First-principles data

La2NiO4 (space group P4_2/ncm, no. 138) was studied in r²SCAN+U shifted to the HSE06 gap, where its direct absorption edge (α = 1 μm⁻¹) equals 4.39 eV, its calculated absorption onset relative to the band gap equals 0.94 eV, its direct absorption edge (α = 10 μm⁻¹) equals 5.10 eV, its absorption coefficient at 589 nm from direct transitions equals 0.00 per μm and its ideal solar cell efficiency for a 0.5 μm thick absorber with direct absorption only equals 0.0 %.
Within r²SCAN+rVV10 shifted to the HSE06 gap, K2AlCl4F (space group P4/mmm, no. 123) is found to have a direct absorption edge (α = 1 μm⁻¹) of 6.85 eV, a calculated absorption onset relative to the band gap of 0.57 eV, a direct absorption edge (α = 10 μm⁻¹) of 8.33 eV, an absorption coefficient at 589 nm from direct transitions of 0.00 per μm and an ideal solar cell efficiency for a 0.5 μm thick absorber with direct absorption only of 0.0 %.
C19H17ClO (space group P2_1, no. 4) was studied in r²SCAN+rVV10 shifted to the HSE06 gap, where its direct absorption edge (α = 1 μm⁻¹) equals 4.12 eV, its calculated absorption onset relative to the band gap equals 0.00 eV, its direct absorption edge (α = 10 μm⁻¹) equals 4.16 eV, its absorption coefficient at 589 nm from direct transitions equals 0.00 per μm and its ideal solar cell efficiency for a 0.5 μm thick absorber with direct absorption only equals 0.0 %.
Within r²SCAN+rVV10 shifted to the HSE06 gap, K4Tb3YS8 (space group R-3m, no. 166) (remark: 4f levels left out) is found to have a direct absorption edge (α = 1 μm⁻¹) of 3.86 eV, a calculated absorption onset relative to the band gap of 0.65 eV, a direct absorption edge (α = 10 μm⁻¹) of 3.95 eV, an absorption coefficient at 589 nm from direct transitions of 0.00 per μm and an ideal solar cell efficiency for a 0.5 μm thick absorber with direct absorption only of 0.2 %.
Within r²SCAN+U+rVV10 shifted to the HSE06 gap, Mn(NH3)2I2 (space group C2/m, no. 12) is found to have a direct absorption edge (α = 1 μm⁻¹) of 4.50 eV, a calculated absorption onset relative to the band gap of 0.21 eV, a direct absorption edge (α = 10 μm⁻¹) of 4.59 eV, an absorption coefficient at 589 nm from direct transitions of 0.00 per μm and an ideal solar cell efficiency for a 0.5 μm thick absorber with direct absorption only of 0.0 %.
Within r²SCAN+rVV10 shifted to the HSE06 gap, C20H28Na2O26Zn (space group C2/m, no. 12) is found to have a direct absorption edge (α = 1 μm⁻¹) of 3.88 eV, a calculated absorption onset relative to the band gap of 0.32 eV, a direct absorption edge (α = 10 μm⁻¹) of 4.04 eV, an absorption coefficient at 589 nm from direct transitions of 0.00 per μm and an ideal solar cell efficiency for a 0.5 μm thick absorber with direct absorption only of 0.2 %.
Tm5As2O10Cl (space group C2/m, no. 12) was studied in r²SCAN shifted to the HSE06 gap (remark: 4f levels left out), where its direct absorption edge (α = 1 μm⁻¹) equals 4.26 eV, its calculated absorption onset relative to the band gap equals 0.14 eV, its direct absorption edge (α = 10 μm⁻¹) equals 4.38 eV, its absorption coefficient at 589 nm from direct transitions equals 0.00 per μm and its ideal solar cell efficiency for a 0.5 μm thick absorber with direct absorption only equals 0.0 %.
Within r²SCAN+rVV10 shifted to the HSE06 gap, CHKN4O (space group P2_1/c, no. 14) is found to have a direct absorption edge (α = 1 μm⁻¹) of 5.09 eV, a calculated absorption onset relative to the band gap of 0.06 eV, a direct absorption edge (α = 10 μm⁻¹) of 5.26 eV, an absorption coefficient at 589 nm from direct transitions of 0.00 per μm and an ideal solar cell efficiency for a 0.5 μm thick absorber with direct absorption only of 0.0 %.
In2PaI4Cl2 (space group C2/m) was studied in r²SCAN+rVV10 shifted to the HSE06 gap, where its direct absorption edge (α = 1 μm⁻¹) equals 4.19 eV, its calculated absorption onset relative to the band gap equals 1.27 eV, its direct absorption edge (α = 10 μm⁻¹) equals 5.04 eV, its absorption coefficient at 589 nm from direct transitions equals 0.00 per μm and its ideal solar cell efficiency for a 0.5 μm thick absorber with direct absorption only equals 1.1 %.
Tc(SeO3)2 (space group P2_1/c, no. 14) was studied in r²SCAN shifted to the HSE06 gap, where its direct absorption edge (α = 1 μm⁻¹) equals 3.19 eV, its calculated absorption onset relative to the band gap equals 0.15 eV, its direct absorption edge (α = 10 μm⁻¹) equals 3.74 eV, its absorption coefficient at 589 nm from direct transitions equals 0.00 per μm and its ideal solar cell efficiency for a 0.5 μm thick absorber with direct absorption only equals 2.9 %.
Within r²SCAN shifted to the HSE06 gap, SrErIO6 (space group P-31c, no. 163) (remark: 4f levels left out) is found to have a direct absorption edge (α = 1 μm⁻¹) of 5.11 eV, a calculated absorption onset relative to the band gap of 0.57 eV, a direct absorption edge (α = 10 μm⁻¹) of 5.56 eV, an absorption coefficient at 589 nm from direct transitions of 0.00 per μm and an ideal solar cell efficiency for a 0.5 μm thick absorber with direct absorption only of 0.0 %.
Bi2AlCrO6 (space group R3, no. 146) was studied in r²SCAN+U shifted to the HSE06 gap, where its direct absorption edge (α = 1 μm⁻¹) equals 4.08 eV, its calculated absorption onset relative to the band gap equals 0.39 eV, its direct absorption edge (α = 10 μm⁻¹) equals 4.42 eV, its absorption coefficient at 589 nm from direct transitions equals 0.00 per μm and its ideal solar cell efficiency for a 0.5 μm thick absorber with direct absorption only equals 0.1 %.
Within r²SCAN shifted to the HSE06 gap, Ca2ScTaO6 (space group P2_1/m, no. 11) is found to have a direct absorption edge (α = 1 μm⁻¹) of 5.12 eV, a calculated absorption onset relative to the band gap of 0.11 eV, a direct absorption edge (α = 10 μm⁻¹) of 5.58 eV, an absorption coefficient at 589 nm from direct transitions of 0.00 per μm and an ideal solar cell efficiency for a 0.5 μm thick absorber with direct absorption only of 0.0 %.
Within r²SCAN shifted to the HSE06 gap, TaO(AsO4) (space group P4/n, no. 85) is found to have a direct absorption edge (α = 1 μm⁻¹) of 5.87 eV, a calculated absorption onset relative to the band gap of 0.49 eV, a direct absorption edge (α = 10 μm⁻¹) of 6.28 eV, an absorption coefficient at 589 nm from direct transitions of 0.00 per μm and an ideal solar cell efficiency for a 0.5 μm thick absorber with direct absorption only of 0.0 %.
Pr2ZnGeO6 (space group R-3, no. 148) was studied in r²SCAN shifted to the HSE06 gap (remark: 4f levels left out), where its direct absorption edge (α = 1 μm⁻¹) equals 5.78 eV, its calculated absorption onset relative to the band gap equals 0.46 eV, its direct absorption edge (α = 10 μm⁻¹) equals 6.24 eV, its absorption coefficient at 589 nm from direct transitions equals 0.00 per μm and its ideal solar cell efficiency for a 0.5 μm thick absorber with direct absorption only equals 0.0 %.
Ba(BF4)F (space group Amm2, no. 38) was studied in r²SCAN shifted to the HSE06 gap, where its direct absorption edge (α = 1 μm⁻¹) equals 9.59 eV, its calculated absorption onset relative to the band gap equals 0.26 eV, its direct absorption edge (α = 10 μm⁻¹) equals 10.37 eV, its absorption coefficient at 589 nm from direct transitions equals 0.00 per μm and its ideal solar cell efficiency for a 0.5 μm thick absorber with direct absorption only equals 0.0 %.
C19H16ClRh (space group C2, no. 5) was studied in r²SCAN+rVV10 shifted to the HSE06 gap, where its direct absorption edge (α = 1 μm⁻¹) equals 3.08 eV, its calculated absorption onset relative to the band gap equals 0.02 eV, its direct absorption edge (α = 10 μm⁻¹) equals 3.08 eV, its absorption coefficient at 589 nm from direct transitions equals 0.00 per μm and its ideal solar cell efficiency for a 0.5 μm thick absorber with direct absorption only equals 2.1 %.
Within r²SCAN+rVV10 shifted to the HSE06 gap, Cs3Dy2TmSe6 (space group C2/m) (remark: 4f levels left out) is found to have a direct absorption edge (α = 1 μm⁻¹) of 3.35 eV, a calculated absorption onset relative to the band gap of 0.78 eV, a direct absorption edge (α = 10 μm⁻¹) of 3.43 eV, an absorption coefficient at 589 nm from direct transitions of 0.00 per μm and an ideal solar cell efficiency for a 0.5 μm thick absorber with direct absorption only of 1.5 %.
Within r²SCAN+rVV10 shifted to the HSE06 gap, Li2CaHfCl8 (space group P-1, no. 2) is found to have a direct absorption edge (α = 1 μm⁻¹) of 5.17 eV, a calculated absorption onset relative to the band gap of 0.23 eV, a direct absorption edge (α = 10 μm⁻¹) of 5.62 eV, an absorption coefficient at 589 nm from direct transitions of 0.00 per μm and an ideal solar cell efficiency for a 0.5 μm thick absorber with direct absorption only of 0.0 %.
Within r²SCAN+rVV10 shifted to the HSE06 gap, RbNa2LiCl4 (space group Cmcm, no. 63) is found to have a direct absorption edge (α = 1 μm⁻¹) of 6.64 eV, a calculated absorption onset relative to the band gap of 0.07 eV, a direct absorption edge (α = 10 μm⁻¹) of 7.38 eV, an absorption coefficient at 589 nm from direct transitions of 0.00 per μm and an ideal solar cell efficiency for a 0.5 μm thick absorber with direct absorption only of 0.0 %.
Ba3Sb2O8 (space group R-3m, no. 166) was studied in r²SCAN shifted to the HSE06 gap, where its direct absorption edge (α = 1 μm⁻¹) equals 4.71 eV, its calculated absorption onset relative to the band gap equals 0.04 eV, its direct absorption edge (α = 10 μm⁻¹) equals 5.24 eV, its absorption coefficient at 589 nm from direct transitions equals 0.00 per μm and its ideal solar cell efficiency for a 0.5 μm thick absorber with direct absorption only equals 0.0 %.
C10H8Cl2N2OSV (space group P-1) was studied in r²SCAN+rVV10 shifted to the HSE06 gap, where its direct absorption edge (α = 1 μm⁻¹) equals 3.44 eV, its calculated absorption onset relative to the band gap equals 0.01 eV, its direct absorption edge (α = 10 μm⁻¹) equals 4.96 eV, its absorption coefficient at 589 nm from direct transitions equals 0.00 per μm and its ideal solar cell efficiency for a 0.5 μm thick absorber with direct absorption only equals 1.0 %.
Sr3CuTa2O9 (space group C2/m, no. 12) was studied in r²SCAN shifted to the HSE06 gap, where its direct absorption edge (α = 1 μm⁻¹) equals 3.93 eV, its calculated absorption onset relative to the band gap equals 0.13 eV, its direct absorption edge (α = 10 μm⁻¹) equals 5.02 eV, its absorption coefficient at 589 nm from direct transitions equals 0.00 per μm and its ideal solar cell efficiency for a 0.5 μm thick absorber with direct absorption only equals 0.1 %.
Within r²SCAN+rVV10 shifted to the HSE06 gap, CsCaBiCl6 (space group P312, no. 149) is found to have a direct absorption edge (α = 1 μm⁻¹) of 5.12 eV, a calculated absorption onset relative to the band gap of 0.02 eV, a direct absorption edge (α = 10 μm⁻¹) of 5.21 eV, an absorption coefficient at 589 nm from direct transitions of 0.00 per μm and an ideal solar cell efficiency for a 0.5 μm thick absorber with direct absorption only of 0.0 %.
Within r²SCAN+U shifted to the HSE06 gap, TlCr3O8 (space group C2/m, no. 12) is found to have a direct absorption edge (α = 1 μm⁻¹) of 3.10 eV, a calculated absorption onset relative to the band gap of 0.08 eV, a direct absorption edge (α = 10 μm⁻¹) of 3.24 eV, an absorption coefficient at 589 nm from direct transitions of 0.00 per μm and an ideal solar cell efficiency for a 0.5 μm thick absorber with direct absorption only of 3.4 %.
Within r²SCAN+U shifted to the HSE06 gap, LiNd2FeO6 (space group R-3) (remark: 4f levels left out) is found to have a direct absorption edge (α = 1 μm⁻¹) of 2.85 eV, a calculated absorption onset relative to the band gap of 0.19 eV, a direct absorption edge (α = 10 μm⁻¹) of 3.02 eV, an absorption coefficient at 589 nm from direct transitions of 0.00 per μm and an ideal solar cell efficiency for a 0.5 μm thick absorber with direct absorption only of 6.3 %.
Within r²SCAN+rVV10 shifted to the HSE06 gap, C16H14MnN8 (space group P2_1/c, no. 14) is found to have a direct absorption edge (α = 1 μm⁻¹) of 4.17 eV, a calculated absorption onset relative to the band gap of 0.26 eV, a direct absorption edge (α = 10 μm⁻¹) of 6.14 eV, an absorption coefficient at 589 nm from direct transitions of 0.00 per μm and an ideal solar cell efficiency for a 0.5 μm thick absorber with direct absorption only of 0.0 %.
Within r²SCAN+U shifted to the HSE06 gap, BiCrO3 (space group R3c, no. 161) is found to have a direct absorption edge (α = 1 μm⁻¹) of 3.84 eV, a calculated absorption onset relative to the band gap of 0.39 eV, a direct absorption edge (α = 10 μm⁻¹) of 4.09 eV, an absorption coefficient at 589 nm from direct transitions of 0.00 per μm and an ideal solar cell efficiency for a 0.5 μm thick absorber with direct absorption only of 0.2 %.
Within r²SCAN+rVV10 shifted to the HSE06 gap, ScIBr2 (space group C2/m, no. 12) is found to have a direct absorption edge (α = 1 μm⁻¹) of 3.78 eV, a calculated absorption onset relative to the band gap of 0.27 eV, a direct absorption edge (α = 10 μm⁻¹) of 3.83 eV, an absorption coefficient at 589 nm from direct transitions of 0.00 per μm and an ideal solar cell efficiency for a 0.5 μm thick absorber with direct absorption only of 0.3 %.
Within r²SCAN+rVV10 shifted to the HSE06 gap, C13H20N2O (space group P-1, no. 2) is found to have a direct absorption edge (α = 1 μm⁻¹) of 5.33 eV, a calculated absorption onset relative to the band gap of 0.04 eV, a direct absorption edge (α = 10 μm⁻¹) of 5.93 eV, an absorption coefficient at 589 nm from direct transitions of 0.00 per μm and an ideal solar cell efficiency for a 0.5 μm thick absorber with direct absorption only of 0.0 %.
Within r²SCAN+rVV10 shifted to the HSE06 gap, CsNaCeCl6 (space group P-31c, no. 163) is found to have a direct absorption edge (α = 1 μm⁻¹) of 3.49 eV, a calculated absorption onset relative to the band gap of 0.15 eV, a direct absorption edge (α = 10 μm⁻¹) of 3.53 eV, an absorption coefficient at 589 nm from direct transitions of 0.00 per μm and an ideal solar cell efficiency for a 0.5 μm thick absorber with direct absorption only of 1.3 %.
Within r²SCAN shifted to the HSE06 gap, Mg4MnS5 (space group C2/m, no. 12) is found to have a direct absorption edge (α = 1 μm⁻¹) of 3.80 eV, a calculated absorption onset relative to the band gap of 0.35 eV, a direct absorption edge (α = 10 μm⁻¹) of 4.87 eV, an absorption coefficient at 589 nm from direct transitions of 0.00 per μm and an ideal solar cell efficiency for a 0.5 μm thick absorber with direct absorption only of 0.3 %.